DFT results

We ran HISS on a regular Si-N bond near the interface of nitrided SiO2 on Si(001) (1.5 Å into the amorphous SiO2 from interface 1, total charge 0, reaction: Si-N + HF → Si-F + H-N) (remark: one path at one site in one model; may include a change elsewhere in the stack; not checked against measurements) and found that its energy difference between final and initial states, E_f − Ei is -0.79 eV.